Simulation summary

Formula & Symmetry & Functional & Enthalpy of formation [eV atom⁻¹] \\
\hline
Sc7Rh2Te2 & Imm2 & GGA-PBEsol & -0.84 \\
orthorhombic ordered Mg₀.₂₅Zn₀.₇₅O & Pmc2₁ & HSE & -1.84 \\
ScNbN2 & Pnma & r²SCAN & -1.63 \\
tetragonal Al₈Cu₄Ba & I4/mmm & r²SCAN+rVV10 & -0.21 \\
trigonal Ta₇S₁₂ & P-31m & r²SCAN+rVV10 & -1.25 \\
rhombohedral ordered MgTe₀.₂₅Se₀.₇₅ & R3m & r²SCAN+rVV10 & -1.32 \\
monoclinic ZnCu₂SiTe₂Se₂ & C2 & HSE & -0.41 \\
rhombohedral BiGdS₃ & R3c & r²SCAN & -1.36 \\
Bi2Sn2Te5 & P-3m1 & r²SCAN+rVV10 & -0.28 \\
half-Heusler CoTiSb & - & r²SCAN & -0.66 \\
triclinic ordered SiSe₀.₈₇₅S₀.₁₂₅ & P-1 & r²SCAN+D4 & 0.00 \\
triclinic Ti₈Al₇MnN₁₆ & P-1 & r²SCAN & -1.52 \\